Calculated properties

With DFT-r2SCAN, we obtain for Ba2SrAu3O6 (No. 12) an average distance between Ba and its 6 nearest neighbours of 2.669 angstrom and an average distance between Sr and its 6 nearest neighbours of 2.518 angstrom.
With rVV10, we obtain for Zr4TaS10 (C2/m) a minimum optical phonon frequency ω_min at the Γ point (imaginary modes negative) of 39.95 cm⁻¹.
Calculations on Sr3HfAl2O9 (P-3m1) with DFT-PBEsol yield a formation energy of -2.93 eV atom⁻¹.
Calculations on the (001) surface of InAs (P42/mnm) (8.6 Å film) with DFT-HSE06 yield an IP of 5.47 eV. Measurements on InAs (F-43m) find an ionisation energy of 5.3 eV (photoemission threshold).
With DFT-r2SCAN, we obtain for the (11-20) face of Mo2CoNiSi2 (No. 160) (t_film = 7.7 Å) a WF of 4.67 eV.
Calculations on a Zn(Mo) center in A15 Mo3Ge (1 in every 24 substituted) with LAK (remark: doubtful: it includes the strain energy of another functional's geometry) yield a substitution energy E_sub of 1.50 eV.
With PET-OMAD-S (machine-learned potential), we obtain for LaLuW3O12 (No. 9) a V/N of 14.4 A^3/atom.
Calculations on ZrNiAuAl (No. 164) with HISS+SOC yield a mean density of states in a window of roughly ±0.2 eV centred on EF of 0.362 states/eV per atom.
With HISS, we obtain for the (110) face of YScCu2 (No. 123) (t_film = 9.4 Å) a WF of 3.40 eV.
Calculations on IrCoGa2 (No. 123) with DFT-PBEsol yield a formation energy of -0.36 eV atom⁻¹.
With MACE-MPA-0 (machine-learned potential), we obtain for the (100) face of Rb4IrO4 (No. 87) (t_film = 8.2 Å) (remark: not the ground state) a surface energy γ of 0.37 J/m^2.
Calculations on NbVO5 (No. 31) with rVV10 (remark: doubtful: the cell and its end members may not have kept one structure) yield an energy relative to the composition-weighted average of V2O5 and Nb2O5 in their Pmmn forms of 20.39 meV/atom.
Calculations on a neutral V(Rh) center in Y3Rh2AuIn3 (No. 157) (27-site supercell, all Δμ = 0 relative to the elemental phases) with PET-OMAD-S (machine-learned potential) yield a defect formation energy of 1.48 eV.
With DFT-r2SCAN, we obtain for the (010) face of LaRuSi2 (No. 11) (t_film = 4.1 Å) (remark: doubtful) a mean density of states in a window of roughly ±0.2 eV centred on EF of 0.555 states/eV per atom.
Calculations on K2OsO2F4 (C2/m) with DFT-HSE06 yield a formation energy of -2.03 eV atom⁻¹.
With DFT-r2SCAN, we obtain for the (101) surface of Fe4Rh5Cu (P4/mmm) (8.8 Å film) a mean density of states in a window of roughly ±0.2 eV centred on EF of 0.493 states/eV per atom, a spin polarization P close to the Fermi level of -51.51 % and a maximum spin magnetic moment on a single atom of 3.520 μB.